Crystal & Symmetry & Functional & Remark & Formation energy from the elements [eV atom⁻¹] \\
\hline
CaTl2Se2O8 & R-3m & vdW-DF-cx & doubtful: it includes the strain energy of another functional's geometry & -1.0 \\
MoAg & No. 166 & rSCAN & - & 0.5 \\
Ni$_{6}$AlSe$_{2}$ & No. 107 & GGA-PBEsol & - & -0.4 \\
Cs$_{2}$Sc$_{2}$As$_{2}$O & No. 139 & rev-vdW-DF2 & - & -1.6 \\